| compound | case | theory | remark | result |
|---|---|---|---|---|
| a-Ga-Zn-O (cation ratio Ga:Zn = 1:2) | O atom (bonded to 1 Ga and 2 Zn; 1.89 Å from the defect) at interstitial H (charge +1; as a hydroxyl; nearest metals Ga at 2.5 Å, Zn at 2.5 Å, Zn at 2.8 Å, Ga at 3.0 Å and Zn at 3.3 Å) | r²SCAN | such values missed their lab check; a learned potential made the glass; includes a lasting rearrangement of the glass | quadrupole coupling C_Q of ¹⁷O 3.89 MHz; field-gradient asymmetry η 0.46 |
| H2 adsorbed on the Ir(211) surface with 2.2 preadsorbed EtCp ligands per nm² | simulation cell of 1.82 nm² in the surface plane | RPBE//rev-vdW-DF2 | the same calculation in rev-vdW-DF2 missed its lab check on clean surfaces; an adsorbed state may be short-lived; it may split as it lands; the clean surface's cell may differ in width | change in adsorption energy from the clean surface (positive if weaker) 0.03 eV |
| bare Cu(110) surface | ordered monolayer of the amine C8H19N (R-NH2 → RNH2*, R = octyl), molecules packed at 5.58 per nm², 1 to a cell | BEEF-vdW on rev-vdW-DF2 geometries | this kind of calculation missed its lab check; such changes were mostly too negative; a thicker slab binds a little more weakly | change in work function on coating -2.64 eV |
| Ru(0001), with a quarter layer of O in hcp hollows (2×2) | surface O atom (bonded to Ru, and to Si of the adsorbate; 0.7 Å above the adsorbate-free surface's top heavy atom) beside intact adsorbed SiH2(NMe2)2, coverage 0.99 per nm² | RPBE ΔSCF on r2SCAN+rVV10 geometries | its lab check passed, but had no case like this; at best metastable, as a reacted form is lower; a bond of the surface opens | core-level O 1s binding energy (from the Fermi level, calibrated to one measured line) 529.30 eV |
| amorphous InGaZnO_x (In/Ga/Zn molar ratio 1/4/1) | Ga atom (bonded to 4 O; 2.40 Å from the defect) at interstitial H (charge -1; as a hydroxyl; nearest metals Zn at 2.4 Å, Ga at 2.4 Å, Ga at 2.4 Å, Ga at 2.5 Å and Ga at 2.7 Å) | LAK on r2SCAN geometries | such values missed their lab check; a learned potential made the glass; metals trap two of the electrons, and in HSE06 such forms are almost never as stable as charge +1; includes a lasting rearrangement of the glass | quadrupole coupling C_Q of ⁷¹Ga -25.2 MHz |
| ZnO (wurtzite), Ga content 12.5% of cation sites, compensating cation vacancies 6.25% of cation sites | stress-free, Zn39Ga6O48 SQS supercell, one configuration | LDA | - | lattice constant a 3.192 Å; lattice constant c 5.119 Å |
| Ta substitutionals on Ti sites at the (113) TB in C54 TiSi2 | solute loading 1.4 atoms nm⁻², a the shortest axis, c the longest | PBEsol | not checked against measurements; the solute's site lies off the boundary plane | segregation energy from the same sort of site in bulk TiSi2 (negative if bound) (most stable site) 0.12 eV |
| sapphire (Al2O3) | substitutional W impurity at the Al site, total magnetic moment 0 μB for q = +3 and 1 μB for q = +2 | DD-r2SCAN | a lower state was found | mass-weighted displacement ΔQ between the charge states (+3/+2) 1.25 amu^½ Å; largest displacement of an atom between the charge states (+3/+2) 0.12 Å |
| 4H-CSi | complex of a Si-on-C antisite and a Si-on-C antisite, 4H host, defect with charge +1 and Cs point-group symmetry | RPBE at r2SCAN's lattice | - | mean distance from Si to 4 Si neighbours (for the defect's Si) 2.185 Å |
| argutite (GeO2) | substitutional Zn impurity at the Ge site, total magnetic moment 3 μB for q = +1 and 2 μB for q = 0 | HSE06 | such barriers missed their lab check, and real ones can be far lower | classical capture barrier from the configuration-coordinate curves (hole capture at charge 0) 0.13 eV |
| amorphous InGaZnO_x (In/Ga/Zn molar ratio 2/1/3) | O atom (bonded to 4 In at 2.11 to 2.22 Å), defect-free, melt-quenched sample 7 | r2SCAN with semicore states | such values missed their lab check; a learned potential made the glass | quadrupole coupling C_Q of ¹⁷O 2.19 MHz |
| B interstitial near the amorphous Al2O3/amorphous InGa3Zn2O8 interface | 1.4 Å into the amorphous InGa3Zn2O8 from interface 2, bonded to 4 O at charge +3, bonded to 1 Ga + 2 O at charge +1, Fermi level at the VBM of amorphous InGa3Zn2O8, against α-rhombohedral B | r²SCAN | one site in one model; includes a wider rearrangement of the stack; not converged with the cell's size; an unsure charge correction; its depth differs with its charge; not checked against measurements | formation energy (charge +3) -7.58 eV |
| bond scission in MoO2Br2* giving MoO2Br* + Br* on Si-terminated tetragonal MoSi2(112) after adsorption of an additional 16.9 Si atoms nm⁻² | simulation cell of 1.24 nm² in the surface plane | rev-vdW-DF2 | this method missed its lab check on clean surfaces' barriers; the surface itself rearranges; the layer rearranges into a lower form than its reference; the layer has a lower arrangement that the search missed; counts from the reactant's rearranged layer; the top may be too high, as its layer is in a higher form than the reactant's | activation barrier from the adsorbed reactant 0.12 eV |
| the reaction Al(CH3)2* + Ti(CH3)Cl3* → Al(CH3)2Cl* + Ti(CH3)Cl2* on Al-terminated Al3Ti(110) | - | harmonic transition-state theory on RPBE//rev-vdW-DF2 | an adsorbate has partly split; further bonds break past the saddle | log10 of the backward rate constant in s⁻¹ (300 °C, per site at unit coverages) 9.8 |
| Si(100)-p(2×2) (clean, buckled dimers) | surface Si atom (bonded to 3 Si, and to Si of the adsorbate; 0.4 Å below the adsorbate-free surface's top heavy atom) beside reacted SiH2(NEt2)2 (split into C4H12NSi (on Si) and C4H10N (on Si)), adsorbed at a surface density of 0.42 × 10¹⁴ per cm² | r2SCAN ΔSCF on r2SCAN+rVV10 geometries | its lab check passed, but had no case like this; other products may be lower | core-level Si 2p3/2 binding energy (from the vacuum level of the adsorbate-free surface, calibrated to one measured line) 104.36 eV; core-level Si 2p3/2 binding-energy shift (relative to the substrate's own line) 0.12 eV; initial-state part of the Si 2p3/2 shift (relative to the substrate's own line) 0.01 eV; final-state (screening) part of the Si 2p3/2 shift (relative to the substrate's own line) 0.11 eV |
| α-cristobalite SiO2(101) surface with 4.9 single silanol groups/nm² | reaction O-SiH(NMe2)(OH)* + H2O → O-SiH(OH)2* + HNMe2 (co-reactant's ligand exchange; following O-H* + SiH(NMe2)3 → O-SiH(NMe2)2* + HNMe2 and then O-SiH(NMe2)2* + H2O → O-SiH(NMe2)(OH)* + HNMe2; the grafted Si is bonded to one O of the surface), periodic cell with a 1.63 nm² cross section | rev-vdW-DF2//r2SCAN+rVV10 | r2SCAN+rVV10 missed its lab check on barriers; a higher saddle may lie on the way | activation barrier (from the adsorbed state) 0.76 eV; transition-state energy (relative to the separated reactants) -0.07 eV |